{"compound": "MgCd", "space_group": "Pmma", "method": "DFT (PBE)", "remark": "doubtful", "density of states within about 0.4 eV of the Fermi level [states/eV per atom]": 0.300}
{"compound": "Li2AuGa", "space_group": "F-43m", "system": "(110) surface, 6.5 Å film", "method": "r2SCAN+D3(BJ)", "density of states within about 0.2 eV of the Fermi level [states/eV per atom]": 0.354}
{"compound": "Ga2PAs(11-20) slab", "space_group": "#156", "system": "film 5.9 angstroms in thickness", "method": "DFT (PBEsol)", "surface energy [J/m²]": 0.72}
{"compound": "MoSi3C4", "space_group": "#156", "method": "DFT-LDA", "density of states within about 0.4 eV of the Fermi level [states/eV per atom]": 0.236}
{"compound": "GeSi4C4Sn", "space_group": "#156", "system": "P_C (site 1 of 4), 1 in every 12 substituted", "method": "r2SCAN meta-GGA", "density of states within about 0.4 eV of the Fermi level [states/eV per atom]": 0.160}
{"compound": "RhPb2(101) slab", "space_group": "#140", "system": "film 11.0 angstroms in thickness", "method": "optB88-vdW", "density of states within about 0.2 eV of the Fermi level [states/eV per atom]": 0.636}
{"compound": "MgCdZnO3", "space_group": "#8", "method": "r2SCAN meta-GGA", "volume [Å³ per atom]": 13.2}
{"compound": "PbGeO4", "space_group": "Pmn21", "system": "neutral Ge vacancy, 24-atom cell, from the pure elements", "method": "PET-OMat-S (machine-learned potential)", "formation energy [eV]": 10.20}
{"compound": "Sr2TiSnO6(100) slab", "space_group": "#87", "system": "film 11.3 angstroms in thickness", "method": "DFT (PBE)", "surface energy [J/m²]": 0.94}
{"compound": "Hf3Zr3C2N2", "space_group": "#1", "system": "Se_N (next to 4 Hf and 2 Zr), 1 in every 6 substituted", "method": "AM05", "remark": "doubtful: it includes the strain energy of another functional's geometry", "substitution energy [eV]": 3.74}
{"compound": "TiOHCl", "space_group": "Pmm2", "system": "Te substituting for Cl, 12.5% Te", "method": "DFT (PBEsol)", "lattice constant a [Å]": 3.046, "lattice constant b [Å]": 2.992, "lattice constant c [Å]": 5.429, "mean distance from the doped site to its 4 nearest neighbours [Å]": 2.503, "change in volume per atom [%]": 2.862}
{"compound": "CsLiBr2", "space_group": "P4/nmm", "method": "PBE+D3", "calculated band gap [eV]": 4.17}